Simulation summary

Formula & Space group & Case & Theory & Result & experiment \\
\hline
rhombohedral Y$_{4}$Co$_{9}$Si$_{5}$ & R$\bar{3}$m & - & DFT-PBE & lattice constant a 5.187 Å; lattice constant c 32.83 Å & - \\
rhombohedral La$_{2}$FeAlO$_{6}$ & R$\bar{3}$ & (0001) in-plane biaxial strain of +1% & DFT-PBEsol & lattice constant a 5.417 Å; lattice constant c 12.90 Å; density 6.939 g/cm³; mean distance to the nearest neighbour 2.016 Å; shortest distance from La to its first shell of neighbours 2.469 Å; longest distance from La to its first shell of neighbours 2.469 Å & - \\
tetragonal Hf$_{2}$Ti$_{2}$VN$_{5}$ & I4/mmm & at a pressure of 8 GPa & DFT-PBEsol & lattice constant a 3.036 Å; lattice constant c 21.34 Å; density 9.688 g/cm³; mean distance to the nearest neighbour 2.059 Å; shortest distance from Hf to its first shell of neighbours 2.138 Å; longest distance from Hf to its first shell of neighbours 2.291 Å & - \\
Ni & Fm-3m & - & DFT-PBE & lattice constant a 3.519 Å & a = 3.524 Å (cubic) \\